Formula	Symmetry	experiment	Method	Remark	Result
Ti2V2Ni	I4/mmm	-	r²SCAN	-	phonon-limited resistivity at 300 K along the best direction 32.97 μΩ cm
RuGa2	Fddd	-	r2SCAN's bands fitted to HSE06's (with spin-orbit coupling)	-	band gap of the bands used, in HSE06 with spin-orbit coupling 0.60 eV
AgFe2Mo3O12	P-1	-	r2SCAN+U	-	shear modulus 26 GPa; Young's modulus 66 GPa
orthorhombic CaZrO3	-	refractive index = 2.06 (orthorhombic perovskite, at 589 nm, greatest principal value)	r2SCAN, of the electrons alone, at long wavelengths	-	birefringence 0.020; refractive index 2.065
SmNiSi3	Cmmm	-	r²SCAN	-	density 5.82 g/cm³; energy above competing phases -2 meV/atom; states at Fermi level 0.24 per eV per atom
LiBS2	I-42d	-	r²SCAN	-	formation energy -0.92 eV per atom
Gd2TiO5	Pnma	-	Boltzmann equation in r2SCAN+U	without scattering by spins	ratio of the best direction's lattice thermal conductivity to the worst's at 300 K by the Boltzmann equation in r2SCAN+U 1.80; lattice thermal conductivity in r2SCAN+U at 300 K in the worst direction 5.27 W/(m K); mean lattice thermal conductivity at 300 K by the Boltzmann equation in r2SCAN+U 6.78 W/(m K)
Ca2Sb2O7	Imma	-	r²SCAN	-	electronic permittivity 3.66; lowest optical vibration at Γ 82 cm⁻¹; highest vibration at Γ, with the longitudinal shift 837 cm⁻¹